| Compound | System | Theory | Remark | Effective CN of Ti atoms | Δr$_{max}$(Ti) from the ideal site [Å] | Δr$_{max}$(O) from the ideal site [Å] |
|---|---|---|---|---|---|---|
| Ruddlesden-Popper-type Ba$_4$Ti$_3$O$_{10}$ | (001) film, +2% biaxial strain, Fmm2 | r2SCAN+rVV10 | not checked against measurements | 4.9 | 0.22 | 0.10 |